compound  case  theory  Wiberg bond index (WBI) for the Si-O bond to the departing group  IAO-derived charge of the silicon center [e]  net atomic charge of the leaving O from IAO population analysis [e]
third intermediate in the aqueous cleavage of the Si-O bond of Si(OH)F2-OSiH3 (a cluster model of SiO2) by F⁻  4 further explicit waters, etchant at 1 mol/L, associative path; at this point: adduct  ωB97M-V/SMD//B3LYP-D4  0.47  1.92  -0.98